PtP2SnSe6 [C2] / LDA (remark: doubtful: it includes the strain energy of another functional's geometry) / ΔEf -0.12 eV/atom
rocksalt lithium chloride (110) surface [Fm-3m], film 9.0 angstroms in thickness / rSCAN / ionization potential (IP) 6.98 eV
tetragonal zirconium dioxide (101) surface, film 8.8 angstroms in thickness / LDA / ionization potential (IP) 6.93 eV
ordered Sn0.75Si0.25C [P-43m] / PET-OMAD-S (machine-learned potential) / GH 88.00 GPa / E_Hill 220.2 GPa / maximum phonon frequency at Γ (simulation cell) 668.5 cm⁻¹ / enthalpy of mixing ΔH_mix from the F-43m end members SiC and SnC 66.52 meV atom⁻¹ / isotropic Poisson ratio (VRH) 0.251 / Vickers hardness predicted by an empirical model 13.29 GPa
Co3NiSi8 [Cmmm] / PBE / D(E) averaged from about 0.4 eV below to about 0.4 eV above EF 0.282 states/eV per atom
Si3Ge [Imm2], P substituting for Ge, 1 in 8 / PBE / substitutional energy 0.16 eV
Zn3SSeTe [P3m1], Sb_Se defect, 1 in every 4 substituted / PBE0 / computed energy gap between occupied and unoccupied states 0.000 eV
ordered Ga0.5Al0.5P [Pmn2_1], neutral V_Al defect, 32 atoms/cell / PBE / mean outward relaxation of the nearest neighbours around the defect -0.057 Å / greatest distance moved by any host atom 0.060 Å